Simulation summary

| Compound | Symmetry | Case | Functional | Remark | Result |
|---|---|---|---|---|---|
| ordered Sr0.5Ca0.5RuO3 | Amm2, No. 38 | -0.8% uniaxial strain parallel to [001] | MACE-MPA-0 (machine-learned potential) | - | total energy per atom referenced to zero strain 0.359 meV per atom; uniaxial stress (tension positive) -1.183 GPa |
| YAl3Ga2N6 | P3m1, No. 156 | -3.6% biaxial strain in (0001), no Poisson relaxation | PET-OMat-S (machine-learned potential) | - | total energy per atom referenced to zero strain 45.40 meV per atom; half-trace of the in-plane stress tensor (compression negative) -21.95 GPa |
| WTi3Si4 | Pmm2, No. 25 | -1.5% uniaxial strain parallel to [001] | PET-MAD-S 1.6 (machine-learned potential) | - | total energy per atom referenced to zero strain 1.110 meV per atom; uniaxial stress (tension positive) -1.240 GPa |
| HgGeSe2 | Pmn21 | +2.4% biaxial strain in the (001) plane | PET-MAD-S 1.6+D3(BJ) (machine-learned potential) | doubtful: it relaxed to a cell whose proportions differ from the given one's by over 8% | total energy per atom referenced to zero strain 4.703 meV per atom; half-trace of the in-plane stress tensor (compression negative) 1.204 GPa |